Simulation summary

[r²SCAN] substitutional W on the Al site at the Al3Sc(111)/Ti(0001) coincidence interface, substituted for Al at a distance of 1.2 Å from the interface, solute areal density 1/(0.87 nm²), lattice-matched with 1:4 surface cells at a relative rotation of 0°, Ti lattice strained -1.6% and -1.6% (remark: not checked against measurements; an idealized interface, with no sites tried inside the Ti): ΔE_seg from a substitutional site in bulk Al3Sc (negative = attractive) = -0.09 eV
[RPBE] W substituting for Sc at the Σ11 (113)[1-10] symmetric tilt grain boundary in L12 Al3Sc, one solute atom per 1.11 nm² (remark: not checked against measurements): impurity segregation energy at the most favourable site with respect to a substitutional lattice site in bulk Al3Sc (negative = exothermic) = -0.80 eV
[RPBE] P substituting for Al at the coincidence interface of Al3Sc(111) with N-terminated WC-type TaN(0001), one solute atom per 0.87 nm², matched at 1:4 surface cells, rotated by 0°, TaN strained by -1.6% and -1.6% (remark: not checked against measurements; an idealized interface, with no sites tried inside the TaN): impurity segregation energy at the most favourable site with respect to a substitutional lattice site in bulk Al3Sc (negative = exothermic) = -0.20 eV
[RPBE] interfacial Ru replacing Sc in the CSL-matched Al3Sc(111)/AlN(000-1) interface with N-terminated wurtzite AlN, one solute atom per 1.16 nm², with AlN strained 3.2% and 3.2% to fit a 4:13 surface-cell match at 13.9° rotation (remark: not checked against measurements; an idealized interface, with no sites tried inside the AlN): impurity segregation energy at the most favourable site with respect to a substitutional lattice site in bulk Al3Sc (negative = exothermic) = -1.02 eV
[r²SCAN] substitutional Mn on the Sc site at the Al3Sc(111)/Ru(0001) coincidence interface, substitution on the most open Sc site at one solute atom per 0.87 nm², 3:13 surface-cell supercell, twisted 16.1°, Ru strained by 2.7% and 2.7% (remark: not checked against measurements; an idealized interface, with no sites tried inside the Ru): ΔE_seg from a substitutional site in bulk Al3Sc (negative = attractive) = -0.16 eV